{"formula": "Ti₂CoRh", "sg": "P4/mmm, No. 123", "xc": "r²SCAN", "Ti 3d electron count per atom (filled states)": 2.9, "occupied Ti 3d band center relative to the Fermi level [eV]": -2.45, "Co 3d electron count per atom (filled states)": 7.8, "occupied Co 3d band center relative to the Fermi level [eV]": -2.59, "Rh 4d electron count per atom (filled states)": 8.3, "occupied Rh 4d band center relative to the Fermi level [eV]": -3.81}
{"formula": "C32H26N2O12", "sg": "P-1", "xc": "r²SCAN", "r2SCAN-calculated gap in the absence of spin-orbit effects [eV]": 1.05}
{"formula": "LaNiRhGaP", "sg": "P4/nmm, No. 129", "xc": "r²SCAN", "imaginary part of the interband dielectric function at 0.5 eV": 56, "imaginary part of the interband dielectric function at 0.75 eV": 35, "imaginary part of the interband dielectric function at 1 eV": 21, "imaginary part of the interband dielectric function at 1.25 eV": 14, "imaginary part of the interband dielectric function at 1.5 eV": 15, "imaginary part of the interband dielectric function at 2 eV": 16}
{"formula": "Ir", "sg": "R3̄m, No. 166", "xc": "r²SCAN", "real dielectric function ε1(633 nm)": -15, "absorptive part ε2 of the complex permittivity for 633 nm light": 38}